Simulation summary

We ran HSEsol+SOC on tetragonal platinum lead phosphide (Pt<sub>5</sub>PbP) (P4/mmm) (+2.4% (110) biaxial strain, out-of-plane dimension fixed) and found that its computed energy band gap is 0.00 eV.
When rhombohedral BaLi<sub>4</sub>Bi<sub>2</sub> intermetallic (R-3m) is calculated with DFT (r2SCAN), the computed energy band gap is 0.76 eV.
When PbMgSSe (Cm) is calculated with DFT-PBEsol, the computed energy band gap is 0.66 eV.
When tetragonal cesium scandium bismuth sulfide (Cs<sub>2</sub>Sc<sub>2</sub>Bi<sub>2</sub>S) (I4/mmm) is calculated with DFT-PBEsol, the computed energy band gap is 0.00 eV.
We ran MGGAC on tetragonal lead tin oxide (Pb<sub>2</sub>SnO<sub>4</sub>) (I4/mmm) (external pressure of 12 GPa) and found that its computed energy band gap is 2.32 eV.
When LaSeH (P-6m2) (on the lattice of LuSeH) is calculated with hybrid DFT (HSE06), the computed energy band gap is 2.74 eV.
We ran evGW@r²SCAN on triclinic C<sub>4</sub>H<sub>9</sub>NO<sub>2</sub>S (P-1) and found that its computed energy band gap is 8.64 eV.
When orthorhombic MoCo<sub>5</sub> intermetallic (Cmmm) (-1.5% biaxial strain parallel to (100)) is calculated with DFT-PBEsol, the computed energy band gap is 0.00 eV.
When trigonal CoAuCuBi<sub>3</sub> intermetallic (P-3m1) (-2.4% biaxial strain parallel to (11-20)) is calculated with DFT-PBEsol, the computed energy band gap is 0.00 eV.
When BeCd5Te6 (P3m1) is calculated with DFT (r2SCAN), the computed energy band gap is 1.34 eV.
When trigonal SnPt<sub>2</sub>S<sub>2</sub>Se<sub>4</sub> (P3m1) (uniaxially strained by +1.5% along [0001]) is calculated with HSE06+D3(BJ), the computed energy band gap is 0.00 eV.
When hexagonal gadolinium oxide (Gd<sub>2</sub>O<sub>3</sub>) (P6<sub>3</sub>/mmc) is calculated with hybrid DFT (HSE06), the computed energy band gap is 4.29 eV. Experiment gives Gd2O3 (bixbyite, Ia-3) a band gap of 5.3 eV.
When monoclinic CuAsSe<sub>4</sub> (C2/m) (+1.8% shear, axes [100] and [010]) is calculated with PBEsol+DMFT, the computed energy band gap is 0.00 eV.
When tetragonal gadolinium gold germanide (GdAu<sub>2</sub>Ge<sub>2</sub>) (I4/mmm) is calculated with BEEF-vdW, the computed energy band gap is 0.00 eV.
We ran hybrid DFT (HSE06) on monoclinic sodium lanthanum thallium sulfide (NaLa<sub>2</sub>TlS<sub>4</sub>) (P2/m) and found that its computed energy band gap is 2.43 eV.
We ran HSE06+D3 on trigonal Zr<sub>3</sub>PtS<sub>6</sub>Se<sub>2</sub> (P3m1) (-4.5% (0001) biaxial strain, out-of-plane dimension fixed) and found that its computed energy band gap is 0.46 eV.